Within r2SCAN, from the optical spectrum, TmCoGe2 [Cmcm] is found to have a plasma energy of the free electrons of 4.79 eV.

Y4CoCu3 [Pm] (wavelength: 555, thickness: 200) was studied in r2SCAN, from the optical spectrum, where its plasma energy of the free electrons equals 2.19 eV.